Computed values

Calculations on a Zn atom (bonded to 4 O; 3.06 Å from the defect) at interstitial H (charge -1; as H on metal; nearest metals Zn at 1.7 Å, In at 2.0 Å, In at 2.8 Å, Zn at 3.1 Å and Ga at 3.4 Å) in amorphous In-Ga-Zn oxide (In:Ga:Zn = 1:1:2) with r²SCAN (remark: not checked against measurements; a learned potential made the glass; usually not the lowest form at this charge; without the cell's charged background, about 0.2 eV higher per unit of positive charge; with the core hole its sign may differ) yield an initial-state contribution to the Zn 1s binding energy shift from the average over Zn atoms in the defect-free film of -0.02 eV and an initial-state zinc 1s core-electron binding energy minus that of the same atom without the defect of 0.02 eV.
Calculations on a Zn atom (bonded to 5 O; to 4 O without the defect; 3.43 Å from the defect) at an O vacancy with one H 4.0 Å away (charge -1; as H on metal; the missing O was bonded to 2 Ga and 2 Zn; the metals nearest to the vacant site are Ga at 1.3 Å, Zn at 1.8 Å, Zn at 2.0 Å, Zn at 3.1 Å and Ga at 3.6 Å) in amorphous In-Ga-Zn oxide (In:Ga:Zn = 1:3:6) with r²SCAN (remark: not checked against measurements; a learned potential made the glass; metals trap two of the electrons, and in HSE06 such forms are almost never as stable as charge +1; includes a lasting rearrangement of the glass; without the cell's charged background, about 0.2 eV higher per unit of positive charge; with the core hole its sign may differ) yield an initial-state contribution to the Zn 1s binding energy shift from the average over Zn atoms in the defect-free film of 0.01 eV and an initial-state zinc 1s core-electron binding energy minus that of the same atom without the defect of -0.30 eV.
Calculations on a Zn atom (bonded to 4 O; 3.88 Å from the defect) at an O vacancy (charge 0; the missing O was bonded to 1 Ga and 3 Zn; nearest metals Zn at 1.7 Å, Zn at 1.8 Å, Zn at 1.9 Å, Ga at 3.0 Å and Zn at 3.2 Å) in amorphous ternary oxide containing gallium and zinc in a mole ratio of 1 to 2 with r²SCAN (remark: not checked against measurements; a learned potential made the glass; includes a lasting rearrangement of the glass; with the core hole its sign may differ) yield an initial-state contribution to the Zn 1s binding energy shift from the average over Zn atoms in the defect-free film of -0.20 eV and an initial-state zinc 1s core-electron binding energy minus that of the same atom without the defect of -0.08 eV.
With r²SCAN, we obtain for a Zn atom (with a share of the trapped electrons; neighbours O at 1.86 and 2.01 Å; H at 2.00 Å; nearest metal In at 2.57 Å; 2.0 Å from the defect) at an O vacancy holding one H (charge -1; as H on metal; the missing O was bonded to 1 In and 3 Zn; nearest metals Zn at 1.7 Å, Zn at 1.9 Å, Zn at 2.0 Å, In at 2.4 Å and Zn at 3.6 Å) in amorphous In-Ga-Zn oxide (In:Ga:Zn = 1:1:4) (remark: not checked against measurements; a learned potential made the glass; it may ionize in a larger cell; metals trap two of the electrons, and in HSE06 such forms are almost never as stable as charge +1; includes a lasting rearrangement of the glass; without the cell's charged background, about 0.2 eV higher per unit of positive charge; with the core hole its sign may differ) an initial-state contribution to the Zn 1s binding energy shift from the average over Zn atoms in the defect-free film of 1.03 eV and an initial-state zinc 1s core-electron binding energy minus that of the same atom without the defect of 0.48 eV.
Calculations on a Zn atom (bonded to 5 O; 2.44 Å from the defect) at interstitial H (charge +1; as a hydroxyl; nearest metals Zn at 2.4 Å, Zn at 2.5 Å, Zn at 2.5 Å, In at 2.8 Å and Zn at 2.9 Å) in amorphous In-Zn oxide (In:Zn = 2:1) with r²SCAN (remark: not checked against measurements; a learned potential made the glass; without the cell's charged background, about 0.2 eV higher per unit of positive charge; with the core hole its sign may differ) yield an initial-state contribution to the Zn 1s binding energy shift from the average over Zn atoms in the defect-free film of -0.12 eV and an initial-state zinc 1s core-electron binding energy minus that of the same atom without the defect of 0.27 eV.
Calculations on a Zn atom (bonded to 4 O; 2.37 Å from the defect) at interstitial H (charge -1; as H on metal; nearest metals Zn at 1.7 Å, Zn at 2.0 Å, Zn at 2.4 Å, Zn at 2.5 Å and Zn at 2.9 Å) in amorphous Ga-Zn oxide (Ga:Zn = 1:5) with r²SCAN (remark: not checked against measurements; a learned potential made the glass; usually not the lowest form at this charge; without the cell's charged background, about 0.2 eV higher per unit of positive charge; with the core hole its sign may differ) yield an initial-state contribution to the Zn 1s binding energy shift from the average over Zn atoms in the defect-free film of 0.02 eV and an initial-state zinc 1s core-electron binding energy minus that of the same atom without the defect of -0.02 eV.
Calculations on a Zn atom (with a share of the trapped electrons; neighbours O at 1.98, 2.03 and 2.08 Å; nearest metal Zn at 2.49 Å; 2.49 Å from the defect) at interstitial H (charge -1; as a hydroxyl; nearest metals Zn at 2.2 Å, Zn at 2.4 Å, Zn at 2.5 Å, Zn at 2.5 Å and Zn at 2.6 Å) in amorphous ternary oxide containing indium and zinc in a mole ratio of 1 to 3 with r²SCAN (remark: not checked against measurements; a learned potential made the glass; it may ionize in a larger cell; metals trap two of the electrons, and in HSE06 such forms are almost never as stable as charge +1; without the cell's charged background, about 0.2 eV higher per unit of positive charge; with the core hole its sign may differ) yield an initial-state contribution to the Zn 1s binding energy shift from the average over Zn atoms in the defect-free film of 0.88 eV and an initial-state zinc 1s core-electron binding energy minus that of the same atom without the defect of 0.52 eV.
Calculations on a Zn atom (bonded to 4 O; 2.66 Å from the defect) at an O vacancy (charge +2; the missing O was bonded to 1 In, 1 Ga and 1 Zn; nearest metals Zn at 2.7 Å, Zn at 2.7 Å, Ga at 2.8 Å, In at 3.1 Å and Ga at 3.6 Å) in amorphous 2:1:2 indium-gallium-zinc oxide with r²SCAN (remark: not checked against measurements; a learned potential made the glass; includes a lasting rearrangement of the glass; without the cell's charged background, about 0.2 eV higher per unit of positive charge; with the core hole its sign may differ) yield an initial-state contribution to the Zn 1s binding energy shift from the average over Zn atoms in the defect-free film of 0.43 eV and an initial-state zinc 1s core-electron binding energy minus that of the same atom without the defect of 0.36 eV.
With r²SCAN, we obtain for a Zn atom (bonded to 4 O; 2.37 Å from the defect) at interstitial H (charge +1; as a hydroxyl; nearest metals Zn at 2.4 Å, Zn at 2.4 Å, Zn at 2.5 Å, Zn at 2.6 Å and Zn at 2.7 Å) in amorphous In-Zn oxide (In:Zn = 1:5) (remark: not checked against measurements; a learned potential made the glass; includes a lasting rearrangement of the glass; without the cell's charged background, about 0.2 eV higher per unit of positive charge; with the core hole its sign may differ) an initial-state contribution to the Zn 1s binding energy shift from the average over Zn atoms in the defect-free film of 0.38 eV and an initial-state zinc 1s core-electron binding energy minus that of the same atom without the defect of 0.19 eV.
With r²SCAN, we obtain for a Zn atom (bonded to 4 O; 3.67 Å from the defect) at interstitial H (charge -1; as a hydroxyl; nearest metals In at 2.7 Å, In at 2.7 Å, In at 2.7 Å, In at 2.8 Å and Ga at 3.1 Å) in amorphous 3:1:1 indium-gallium-zinc oxide (remark: not checked against measurements; a learned potential made the glass; metals trap two of the electrons, and in HSE06 such forms are almost never as stable as charge +1; includes a lasting rearrangement of the glass; without the cell's charged background, about 0.2 eV higher per unit of positive charge; with the core hole its sign may differ) an initial-state contribution to the Zn 1s binding energy shift from the average over Zn atoms in the defect-free film of 0.34 eV and an initial-state zinc 1s core-electron binding energy minus that of the same atom without the defect of 0.21 eV.
With r²SCAN, we obtain for a Zn atom (bonded to 4 O; 3.42 Å from the defect) at an O vacancy with one H 2.5 Å away (charge -1; as H on metal; the missing O was bonded to 2 Ga and 1 Zn; the metals nearest to the vacant site are Ga at 1.4 Å, Zn at 1.6 Å, Ga at 2.9 Å, Ga at 3.4 Å and Zn at 3.4 Å) in amorphous 2:3:1 indium-gallium-zinc oxide (remark: not checked against measurements; a learned potential made the glass; metals trap two of the electrons, and in HSE06 such forms are almost never as stable as charge +1; without the cell's charged background, about 0.2 eV higher per unit of positive charge; with the core hole its sign may differ) an initial-state contribution to the Zn 1s binding energy shift from the average over Zn atoms in the defect-free film of 0.12 eV and an initial-state zinc 1s core-electron binding energy minus that of the same atom without the defect of 0.05 eV.
With r²SCAN, we obtain for a Zn atom (bonded to 5 O; to 4 O without the defect; 3.37 Å from the defect) at an O vacancy (charge +2; the missing O was bonded to 1 In, 1 Ga and 1 Zn; nearest metals Ga at 2.0 Å, Zn at 2.3 Å, In at 2.8 Å, Ga at 3.1 Å and Zn at 3.1 Å) in amorphous 1:4:1 indium-gallium-zinc oxide (remark: not checked against measurements; a learned potential made the glass; includes a lasting rearrangement of the glass; without the cell's charged background, about 0.2 eV higher per unit of positive charge; with the core hole its sign may differ) an initial-state contribution to the Zn 1s binding energy shift from the average over Zn atoms in the defect-free film of 0.05 eV and an initial-state zinc 1s core-electron binding energy minus that of the same atom without the defect of 0.02 eV.